r2SCAN ΔSCF run on monoclinic zirconia (P2_1/c), Al–Y defect pair (Al(Zr)–Y(Zr)), charge -2, atom: Y with 7 O at 2.17 to 2.43 Å, part of the defect (remark: such values missed their lab check, which had only other elements) finished: Y 3d core-level binding energy shift relative to substitutional Y on the Zr site in charge state -1 = 0.09 eV, initial-state contribution to the Y 3d core-level shift relative to substitutional Y on the Zr site in charge state -1 = 0.10 eV, final-state contribution to the Y 3d core-level shift relative to Y on the Zr site in charge state -1 = -0.01 eV
ωB97M-V/SMD//B3LYP-D4 run on Ti–O bond cleavage in Ti(OH)2F-OTi(OH)3 (a cluster model of TiO2) by OH⁻ in aqueous solution, 3 further explicit waters, etchant at 1 mol/L, hydrolysis (remark: this method missed its lab check; the metal has fewer neighbors than in many solids, so may react far more easily than its film; the metal may hold too few waters; ωB97M-V's barriers on metals are below measured ones; forms with a further bridge, which can be much lower, were left out) finished: gas-phase electronic term ΔE‡_gas of the Gibbs energy of activation at 25 °C = -38.9 kJ mol⁻¹, continuum solvation contribution to ΔG‡ at 25 °C = 77.2 kJ mol⁻¹, zero-point energy contribution to the Gibbs free energy of activation at 25 °C = -4.0 kJ mol⁻¹, ΔH_therm contribution to ΔG‡(25 °C) = -3.0 kJ mol⁻¹, entropy correction (-TΔS) to the Gibbs activation energy at 25 °C = 4.6 kJ mol⁻¹
HISS run on monoclinic hafnium oxide, Si–W defect pair (Si(Hf)–W(Hf)), net spin 2 μB at charge 0 and 1 μB at charge -1, in a metastable form at charge -1 (remark: the host also self-traps holes; such values missed their lab check) finished: vertical emission energy for radiative hole capture at charge state -1 = 4.72 eV
PBE0-D3(BJ)//ωB97X-D3(BJ) run on post-reaction complex of the ligand exchange RhF6 + TiCl4 → RhClF5 + TiCl3F in the gas phase, quartet (remark: not checked against measurements) finished: enthalpy relative to the separated reactants at 298 K = -187.3 kJ mol⁻¹
rev-vdW-DF2 run on a 3-layer stack of α-In2Se3-type Ga2Se3 (fourfold side up) in AcBbA BaCcB CbAaC stacking, sites lettered from the bottom, anions in capitals (remark: not checked against measurements) finished: lattice constant (fixed at the monolayer value) = 3.808 Å
HISS run on beta-silicon nitride, Al–C defect pair (Al(Si)–C(Si)), net spin 1 μB at charge 0 and 0 μB at charge -1, in a metastable form at charge -1 (remark: such values missed their lab check) finished: luminescence band width at 0 K for capture of an electron by the defect with charge 0 = 0.69 eV, emission bandwidth at 0 K for hole capture by a center of charge -1 = 0.66 eV
rev-vdW-DF2 run on the transition state for diffusion of N into the Si/Ti-terminated C54-TiSi2(131) surface, axes a < b < c, the most weakly bound atom of an adsorbed layer of 9.5 N atoms/nm² (7 per cell), with the others left on the surface, between its most stable site on the surface and that up to 2.15 Å deep (remark: the layer reconstructs the surface, and other reconstructions may be lower) finished: lower of the two N vibrational frequencies perpendicular to the path (host atoms fixed) = 523 cm-1, upper transverse-mode frequency of nitrogen in the rigid-lattice approximation = 642 cm-1
TASK on r2SCAN geometries run on cubic SiC (3C, F-43m) with 3.12% of the carbon atoms replaced by vanadium (1.5×10²¹ cm⁻³), periodic array of neutral dopants, at the undoped r2SCAN lattice, site symmetry 3m, no spin-orbit coupling (remark: not checked against measurements; the valence band edge is ill-defined) finished: calculated average energy of the lowest majority-spin dopant band in the gap above the VB edge = 0.29 eV, calculated onset of the lowest majority-spin impurity band in the gap relative to E_VBM = 0.10 eV, calculated E_top − E_VBM of the lowest majority-spin in-gap impurity band = 0.45 eV, electron occupancy of the lowest spin-up (majority) impurity band in the gap = 100 %, V-projected weight of the lowest spin-majority gap impurity band = 47 %, localisation on the atoms neighbouring V of the lowest majority-spin in-gap impurity band = 17 %
r2SCAN + a Boltzmann size-effect model run on Ni3Sn4 (C2/m), (011) top surface, current along [01-1], single crystal with fully diffuse surfaces (remark: not checked against measurements; its bulk resistivity comes from a calculation that missed its lab check) finished: electrical resistivity as a 5 nm thin film at 295 K = 30.4 μΩ·cm, electrical resistivity as a 10 nm thin film at 295 K = 21.2 μΩ·cm, electrical resistivity as a 20 nm thin film at 295 K = 16.4 μΩ·cm
LC-ωPBE-D3(BJ)/SMD//B3LYP-D4 run on the aqueous oxidation of the Ge-Si bond of GeH(OH)2-SiH3 (a cluster model of SiGe) by H2O2 with HCl, 3 further explicit waters, etchant at 1 mol/L, its parts already together, multistep oxidation (remark: this method missed its lab check; no saddle was found, so a constrained structure stands in for it) finished: ΔG‡(TS2) with respect to the separated reactants for Ge–Si bond scission at 25 °C = 82.0 kJ mol⁻¹
self-consistent HSE06 on r2SCAN+rVV10 geometries run on metal-ferroelectric-metal stack of (001)-oriented P4mm BaTiO3 and Pt(001) electrodes at zero bias, 17 cation planes thick, ending in TiO2, fcc Pt strained to fit the film, abrupt single-domain model (remark: not checked against measurements; carriers spilled into the film in r2SCAN+rVV10, so barriers and fields reflect a pinned band edge, not the interface; sensitive to the k-mesh; a hybrid is unreliable in the metal) finished: out-of-plane electric field in the film (negative when opposite to the polarization) = -2.9 MV/cm
HSE06 run on monoclinic ordered Ga0.125Al0.875N (Cm), Sr on the Al site (Sr(Al)), an ordered alloy, on the 2a site with 4 N neighbours at a mean 1.90 Å (remark: a lower state may be missing; a further charge may be stable; not checked against measurements) finished: lowest thermodynamically stable charge state = -1 e